With TM, we obtain for PtIrCu2 in No. 225 a density of states within about 0.2 eV of the Fermi level of 1.684 states/eV per atom and a mean Fermi velocity of 2.413 10⁵ m/s.